cubic Ag in Fm-3m, Ti replacing Ag at the peak of the γ-surface path for a 1/6[11-2] displacement on (111) by r²SCAN → μ(Ti) at the nearest site to the fault plane 1.39 μ_B, magnetic moment of the titanium atom at a site remote from the fault plane 1.38 μ_B
hexagonal V2AlC in P6_3/mmc, vacancy-assisted Ti migration, on the Al sublattice, in a pair with one Al vacancy by r²SCAN → local magnetic moment on Ti in the most stable configuration 0 μ_B, relaxation volume Ω_rel of the lowest-energy state 1.1 Å3, minimum Ti-V distance in the ground state 2.73 Å, minimum Ti-Al distance in the ground state 2.87 Å
hexagonal Ta2AlC in P6_3/mmc, point defect Ti(Al) by r²SCAN → magnetic moment on the Ti atom 0.33 μ_B, relaxation volume ΔV_rel 3.4 Å3, shortest titanium-tantalum distance 2.88 Å, shortest titanium-aluminum distance 3.02 Å